a bilayer of SnSSe (Se-Sn-S from the bottom) on PtSe2 midway between AbC AcB and AbC BaC stacking (sites lettered from the bottom, anions in capitals, strained to a common lattice) was studied in r²SCAN+rVV10 (remark: not checked against measurements), where its ΔE vs. AbC AcB stacking equals 11.91 meV per unit cell, its interlayer gap Δz between the interfacial atomic planes equals 3.250 Å and its electrostatic potential of the top vacuum region relative to the bottom one equals -205.6 mV. Within HSE06 (partly with r²SCAN force constants) + T-matrix and Boltzmann transport, Si at the Te position in zinc-blende ZnTe (charge -2, no free-carrier scattering) (remark: the same calculation in r2SCAN missed its lab check on dopants that give free carriers; the defect's scattering is probably a little low; the change in the bonds probably reaches beyond the atoms calculated) is found to have a κ_ph (T = 300 K, n_def = 1 × 10¹⁷ cm⁻³) of 17.9 W/m-K, a lattice thermal conductivity κ_L (300 K, 1e18 defects/cm³) of 17.9 W/m-K, a κ_L at 300 K with 1 × 10¹⁹ defects/cm³ of 17.2 W/m-K, a phononic thermal conductivity at 300 K with 1 × 10²⁰ defects per cubic centimeter of 13.5 W/m-K and a lattice thermal conductivity (LTC) with 1 × 10^21 defects/cm^3 at T = 300 K of 6.26 W/m-K. Within DD-RSH-CAM, Au at an interstitial site in orthorhombic perovskite ZrPbO3 (space group Pbam) (remark: this charge state isn't settled) is found to have a d_min(Au–O), q = -5 of 2.58 Å. Within r²SCAN, the 19 non-hydroxyl O atoms (those within 4 Å of the defect) at an O vacancy holding two H (charge +2; as one H on metal and a hydroxyl; the missing O was bonded to 3 In and 1 Ga; nearest metals In at 2.1 Å, Ga at 2.2 Å, In at 2.2 Å, In at 2.5 Å and In at 3.4 Å) in amorphous oxide of In and Ga in the atomic ratio 3:1 (remark: not checked against measurements; a learned potential made the glass; without the cell's charged background, about 0.2 eV higher per unit of positive charge) is found to have an average O 1s XPS binding-energy shift (initial-state approximation, referenced to the same atoms without the defect) of 0.25 eV. Within rev-vdW-DF2, Pt(CO) adsorbed on Si-terminated PtSi(011) (axes b < a < c) precovered with 5.1 Cl per nm² (1.58 nm² cell) (remark: the surface itself rearranges) is found to have a d_min(Pt–Si), adsorbate Pt to surface Si of 2.34 Å, a minimum Pt-Pt bond length between adsorbate and surface of 2.82 Å, a d(Pt–C) in the adsorbate of 1.89 Å and a d(C–O) in the adsorbate of 1.15 Å. The band of the Si-O stretch of OH bonded to Si (mixed with the motion of the slab's own bonds; 2 modes per cell) at the reacting site before the step O-HfCl3* + NH3 → O-HfCl2(NH2)* + HCl (earlier: HfCl4 binds at O-H and loses Cl as HCl) on SiO2(101) (α-cristobalite, 4.9 single silanols/nm²) (1.6 nm² cell) was studied in PBEsol (remark: not checked against measurements), where its IR intensity per cell from the dynamic dipole normal to the surface equals 3.9 km/mol. An O atom (bonded to 3 In; 3.01 Å from the defect) at an O vacancy with one H 3.7 Å away (charge -1; as H on metal; the missing O was bonded to 3 In; the metals nearest to the vacant site are In at 1.9 Å, In at 2.0 Å, In at 2.4 Å, In at 2.7 Å and Zn at 4.0 Å) in amorphous In-Zn oxide (In:Zn = 5:1) was studied in LAK on r²SCAN geometries (remark: such values missed their lab check; a learned potential made the glass; the structure isn't a minimum in HSE06; it may ionize in a larger cell; metals trap two of the electrons, and in HSE06 such forms are almost never as stable as charge +1), where its ¹⁷O C_Q equals 3.86 MHz. an individual S atom on the (0001) surface of Mg was studied in RPBE (remark: not checked against measurements), where its adsorption energy relative to the free atom (negative = bound) equals -4.926 eV.